CaLa2TiO6 [R3] | HSE06+BSE (remark: doubtful) | binding energy of the first direct exciton 0.878 eV | first bright exciton energy E_X 4.492 eV | n(589 nm) with excitonic effects 2.232
cesium magnesium iodide Cs2MgI4 [I4/mmm, No. 139] | HSE06+BSE | binding energy of the first direct exciton 0.817 eV | first bright exciton energy E_X 2.978 eV | n(589 nm) with excitonic effects 2.081
strontium lanthanum tin oxide SrLa2SnO6 [R3, No. 146], on the lattice of CaLa2SnO6 | HSE06+BSE (remark: doubtful) | binding energy of the first direct exciton 0.523 eV | first bright exciton energy E_X 5.471 eV | n(589 nm) with excitonic effects 2.079
strontium calcium oxide SrCaO4 [C2/m, No. 12] | G0W0+BSE | binding energy of the first direct exciton 2.062 eV | n(589 nm) with excitonic effects 1.745
Ba3SeO6 [R-3] | HSE06+BSE | binding energy of the first direct exciton 1.094 eV | n(589 nm) with excitonic effects 2.041
potassium thallium zinc fluoride KTlZn2F6 [Fm-3m, No. 225] | HSE06+BSE | binding energy of the first direct exciton 1.236 eV | first bright exciton energy E_X 5.438 eV | n(589 nm) with excitonic effects 1.801
potassium niobium oxide KNbO3 [R-3, No. 148] | HSE06+BSE | binding energy of the first direct exciton 1.341 eV | first bright exciton energy E_X 4.498 eV | n(589 nm) with excitonic effects 2.066 [observed: KNbO3 (Amm2): refractive index 2.21 (single crystal)]
delafossite CuAlO2 [R-3m, No. 166] | HSE06+BSE | binding energy of the first direct exciton 0.650 eV | first bright exciton energy E_X 3.607 eV | n(589 nm) with excitonic effects 2.458